First-principles data

Q: What does DFT-HSE06 give for a Ge atom (bonded to 1 H at 1.67 Å, 1 Si at 2.37 Å and 2 Ge at 2.41 Å; bonded to the added H; 0.9 Å into the Si0.5Ge0.5 from the interface) at interstitial H (charge +1; at the interface) in a stack of fully strained Si0.5Ge0.5 epilayer on (001)-oriented silicon (remark: one small model of the interface)?
A: The ground-state intrinsic atomic orbital (IAO) charge on the germanium atom is 0.19 e.

Task: estimate the DFT-HSE06 result for a Ge atom (bonded to 3 Ge at 2.48 to 2.54 Å; 4.7 Å from the defect's centre; 2.1 Å into the Ge from the interface) at interstitial H (charge -1; 5.0 Å into the Ge from the interface) in a stack of GeO2 on Ge(001) (remark: one small model of the interface).
Answer: ground-state intrinsic atomic orbital (IAO) charge on the germanium atom -0.21 e